First-principles data

4H-SiC, phosphorus–phosphorus defect pair (P_{Si}–P_{C}), 4H polytype, charge 0, on the C site with 4 Si at 1.88 to 1.90 Å and the Si site with 4 C at 1.88 to 1.89 Å, atom: P with 3 C at 1.81 to 1.82 Å, 1 P at 2.40 Å and 3 Si at 2.54 to 2.55 Å, part of the defect / PBEsol ΔSCF on r2SCAN geometries (remark: such values missed their lab check, which had only other elements) / P 2p core-level binding energy shift relative to substitutional P on the Si site in charge state +1: -1.88 eV
InP, phosphorus–indium divacancy (V_{P}–V_{In}), charge 0, atom: P with 4 In at 2.52 to 2.61 Å, 4.2 Å from the defect / HSE06 ΔSCF on r2SCAN geometries (remark: such values missed their lab check, which had only other elements; one k-point can split like atoms by about 0.3 eV) / EB(P 2p) − EB(P 2p, perfect crystal): 0.34 eV
zinc-blende GaP in F-43m, P on Ga's site, charge 0, atom: P with 3 P at 2.22 Å, part of the defect / HSE06 ΔSCF on r2SCAN geometries (remark: such values missed their lab check, which had only other elements) / EB(P 2p) − EB(P 2p, perfect crystal): 1.35 eV
corundum (Al2O3), substitutional phosphorus impurity at the aluminum site, charge 0, atom: P with 3 O at 1.73 Å, part of the defect / HSE06 ΔSCF on r2SCAN geometries (remark: such values missed their lab check, which had only other elements) / P 2p core-level binding energy shift relative to substitutional P on the Al site in charge state +2: -3.72 eV
quartz (SiO2) in P3221, phosphorus–nitrogen defect pair (P_{Si}–N_{O}), charge 0, atom: P with 1 N at 1.52 Å and 3 O at 1.57 to 1.58 Å, part of the defect / PBEsol ΔSCF on r2SCAN geometries (remark: such values missed their lab check, which had only other elements) / P 2p core-level binding energy shift relative to substitutional P on the Si site in charge state +1: -2.61 eV
zinc-blende Si0.5Ge0.5 in F-43m, vacancy–phosphorus defect pair (V_{Si}–P_{Ge}), an ordered alloy, charge +1, atom: P with 3 Si at 2.29 to 2.31 Å, part of the defect / HSE06 ΔSCF on r2SCAN geometries (remark: such values missed their lab check, which had only other elements; one k-point can split like atoms by about 0.3 eV) / P 2p core-level binding energy shift relative to substitutional P on the Ge site in charge state +1: -1.25 eV
Ge, silicon–phosphorus defect pair (Si_{Ge}–P_{Ge}), at the measured lattice, charge +1, atom: P with 1 Si at 2.35 Å and 3 Ge at 2.43 Å, part of the defect / PBEsol ΔSCF on r2SCAN geometries (remark: such values missed their lab check, which had only other elements; one k-point can split like atoms by about 0.3 eV; less sure, as charge may have moved towards the hole) / P 2p core-level binding energy shift relative to substitutional P on the Ge site in charge state +1: 0.04 eV
monoclinic HfO2, substitutional phosphorus impurity at the oxygen site, charge -1, on the O site with 3 Hf at 2.04 to 2.14 Å, atom: P with 5 Hf at 2.38 to 3.06 Å and 8 O at 2.72 to 3.07 Å, part of the defect / HSE06 ΔSCF on r2SCAN geometries (remark: such values missed their lab check, which had only other elements) / P 2p core-level binding energy shift relative to substitutional P on the Hf site in charge state +1: -8.60 eV
beta-Si3N4, phosphorus–oxygen defect pair (P_{Si}–O_{N}), charge 0, on the N site with 3 Si at 1.73 Å, atom: P with 3 N at 1.73 to 1.77 Å, part of the defect / HSE06 ΔSCF on r2SCAN geometries (remark: such values missed their lab check, which had only other elements) / P 2p core-level binding energy shift relative to substitutional P on the Si site in charge state +1: -2.95 eV
2H-WSe2, phosphorus–nitrogen defect pair (P_{Se}–N_{Se}), 2H polytype, at the measured lattice, charge 0, atom: P with 3 W at 2.40 to 2.43 Å, part of the defect / r2SCAN ΔSCF (remark: such values missed their lab check, which had only other elements) / P 2p core-level binding energy shift relative to substitutional P on the Se site in charge state -1: 0.41 eV / initial-state term of ΔEB(P 2p) (reference: P on the Se site, defect charge -1): 0.61 eV / P 2p XPS shift due to final-state effects (referenced to phosphorus substituting for selenium in the -1 charge state): -0.20 eV